{"formula": "1T-TaS2", "sg": "P-3m1, no. 164", "case": "Br on the S site, 1 out of 18", "xc": "r²SCAN+D3(BJ)", "substitution energy E_sub [eV]": -0.3}
{"formula": "ordered PtGe0.25Si0.75", "sg": "Pm, no. 6", "case": "Cu on the Pt site (site 3 of 4), 1 out of 16", "xc": "PET-OMat-S (machine-learned potential)", "substitution energy E_sub [eV]": 1.2}
{"formula": "Ga2AlN3", "sg": "R3, no. 146", "case": "Si on the Ga site (site 2 of 2), 1 out of 16", "xc": "DFT-PBE", "substitution energy E_sub [eV]": 0.5}
{"formula": "AuCuO", "sg": "Cmme, no. 67", "case": "Pb on the Au site, 1 out of 8", "xc": "PET-MAD-S 1.6+D3(BJ) (machine-learned potential)", "substitution energy E_sub [eV]": -1.0}
{"formula": "TiSiC2", "sg": "R3m, no. 160", "case": "B on the C site (next to 1 Si and 3 Ti), 1 out of 14", "xc": "DFT-PBE", "remark": "doubtful: it includes the strain energy of another functional's geometry", "substitution energy E_sub [eV]": 2.4}
{"formula": "hexagonal CdS", "case": "Au on the Cd site, 1 out of 18", "xc": "MACE-MPA-0 (machine-learned potential)", "substitution energy E_sub [eV]": 1.9}
{"formula": "rock-salt ScN", "sg": "Fm-3m", "case": "Ga substituting for Sc, 1 in 16", "xc": "SevenNet-0 (machine-learned potential)", "substitution energy E_sub [eV]": 3.7}
{"formula": "KNO3", "sg": "R3m", "case": "Na substituting for K, 1 in 7", "xc": "MACE-MPA-0 (machine-learned potential)", "substitution energy E_sub [eV]": 0.6}
{"formula": "NaScO2", "sg": "R-3m, no. 166", "case": "Pb on the Na site, doped at 1 in 7, biaxially strained by +4.5% in the (0001) plane", "xc": "DFT-PBEsol", "substitution energy E_sub [eV]": 3.9}
{"formula": "massicot (PbO)", "case": "Sb on the Pb site, 1 out of 16", "xc": "PET-OMat-S (machine-learned potential)", "remark": "doubtful: it includes the strain energy of another functional's geometry", "substitution energy E_sub [eV]": 0.1}
{"formula": "SnPtSe4", "sg": "Imma, no. 74", "case": "Fe on the Pt site, 1 out of 4", "xc": "DFT-PBE", "remark": "doubtful", "substitution energy E_sub [eV]": 0.9}
{"formula": "Sn3SSe5", "case": "P on the Se site (site 4 of 5) in a sheet, 1 out of 15", "xc": "DFT-PBEsol", "substitution energy E_sub [eV]": 1.9}
{"formula": "ordered In0.625Al0.375P0.25Sb0.75", "sg": "Pm, no. 6", "case": "Si on the P site (next to 3 Al and 1 In), 1 out of 4", "xc": "DFT-PBE", "remark": "doubtful: it includes the strain energy of another functional's geometry", "substitution energy E_sub [eV]": 1.2}
{"formula": "TaWC", "sg": "P3m1, no. 156", "case": "B on the C site, 1 out of 9", "xc": "SCAN", "remark": "doubtful: it includes the strain energy of another functional's geometry", "substitution energy E_sub [eV]": -0.1}
{"formula": "ThReB4", "sg": "Cmmm, no. 65", "case": "W on the Re site, 1 out of 4", "xc": "DFT-PBEsol", "substitution energy E_sub [eV]": 0.2}
{"formula": "1T-SnSSe", "case": "Br on the S site, 1 out of 9", "xc": "MACE-MPA-0+D3(BJ) (machine-learned potential)", "substitution energy E_sub [eV]": -0.4}
{"formula": "ScBSe3", "sg": "I-4m2, no. 119", "case": "Si on the B site, -1.5% biaxial strain in the (001) plane (indexed on the ordered cell), 1 in 5", "xc": "DFT (LDA)", "remark": "doubtful: it includes the strain energy of another functional's geometry", "substitution energy E_sub [eV]": -1.0}
{"formula": "TaMoS2Se2", "sg": "R3m, no. 160", "case": "Cl on the Se site (next to 3 Mo), 1 out of 8", "xc": "MACE-MPA-0 (machine-learned potential)", "remark": "doubtful: it includes the strain energy of another functional's geometry", "substitution energy E_sub [eV]": 0.6}
{"formula": "Hf2CSi", "sg": "Pmn2_1, no. 31", "case": "Bi on the Si site, 1 out of 8", "xc": "DFT-PBEsol", "substitution energy E_sub [eV]": 1.0}
{"formula": "BaSnS2", "sg": "P2_1/c, no. 14", "case": "Sr on the Ba site, 1 out of 8", "xc": "DFT-PBE", "substitution energy E_sub [eV]": 0.1}
{"formula": "ZrWS3Se", "sg": "P3m1, no. 156", "case": "Re on the W site, 1 out of 4", "xc": "DFT-PBE", "remark": "doubtful: it includes the strain energy of another functional's geometry", "substitution energy E_sub [eV]": 1.4}
{"formula": "pyrite CuS2", "case": "P on the S site, 1 out of 16", "xc": "DFT-PBE", "remark": "doubtful: it includes the strain energy of another functional's geometry", "substitution energy E_sub [eV]": 0.2}
{"formula": "SnGe3", "sg": "R3m", "case": "In substituting for Ge (next to 1 Ge and 3 Sn), 1 in 21", "xc": "DFT-PBEsol", "remark": "doubtful: it includes the strain energy of another functional's geometry", "substitution energy E_sub [eV]": 0.8}
{"formula": "In2GaSbAs2", "sg": "P3m1, no. 156", "case": "Zn on the Ga site, 1 out of 4", "xc": "PBE+D3(BJ)", "remark": "doubtful: it includes the strain energy of another functional's geometry", "substitution energy E_sub [eV]": 0.6}